Computed values

When a C atom (in CH3Cl3W; bonded to 3 H and W) of the adsorbed product of the step O-WCl4* + AlMe3 → O-WMeCl3* + AlMe2Cl (earlier: WCl5 binds at O-H and loses Cl as HCl) on α-cristobalite SiO2(101) surface with 4.9 single silanol groups per nm² (surface concentration Γ = 0.61 nm⁻²) is calculated with r2SCAN ΔSCF on r2SCAN+rVV10 geometries (remark: its lab check passed, but had no case like this; the product may have lower forms), the BE(C 1s) relative to E_vac of the surface prior to adsorption (single-line experimental calibration) is 289.52 eV. When a C atom (in C9H24HfN3; bonded to 3 H and C; one of 3 alike) of the adsorbed product of the step O-H* + Hf(NEtMe)4 → O-Hf(NEtMe)3* + HNEtMe on chlorinated α-Al2O3(0001), with 5.1 terminal Cl and 5.1 bridging OH per nm² (surface concentration Γ = 0.73 nm⁻²) is calculated with r2SCAN ΔSCF on r2SCAN+rVV10 geometries (remark: its lab check passed, but had no case like this; the product may have lower forms), the BE(C 1s) relative to E_vac of the surface prior to adsorption (single-line experimental calibration) is 291.24 eV. When a C atom (bonded to O and 3 C; one of 4 alike) of intact adsorbed Hf(OtBu)4 on Ru(0001) surface with a 1/4 ML p(2×2) oxygen adlayer in hcp hollow sites (surface concentration Γ = 0.57 nm⁻²) is calculated with PBEsol ΔSCF on r2SCAN+rVV10 geometries (remark: its lab check passed, but had no case like this; a bond of the surface opens), the C 1s binding energy (referenced to the Fermi level, calibrated to one measured line) is 286.23 eV. We ran PBEsol ΔSCF on r2SCAN+rVV10 geometries on a C atom (bonded to 3 H and Al; C-Al 1.99 Å) of intact adsorbed AlMe3 on am-HfO2 with a surface F concentration of 6.7 at./nm² (surface concentration Γ = 0.84 nm⁻²) (remark: its lab check passed, but had no case like this; one small patch, and a learned potential made the glass; the surface is metastable, as it has a lower form) and found that its BE(C 1s) relative to E_vac of the surface prior to adsorption (single-line experimental calibration) is 288.78 eV. When a C atom (in C11H13Hf; bonded to 3 H and Hf) of reacted HfCp2Me2 (split into C11H13FHf (with F from the slab, with no bond to the surface) and CH3 (on Si)) on β-Si3N4(0001) with 6.0 F and 6.0 NH per nm² (surface concentration Γ = 0.67 nm⁻²) is calculated with r2SCAN ΔSCF on r2SCAN+rVV10 geometries (remark: its lab check passed, but had no case like this; other products may be lower), the BE(C 1s) relative to E_vac of the surface prior to adsorption (single-line experimental calibration) is 288.39 eV.